When Nb substituting for Zr (13-fold site) in Zr3Ge [I-4] (4.17% Nb) is calculated with HSE06, the DOS within ~0.4 eV of EF is 0.714 states/eV per atom.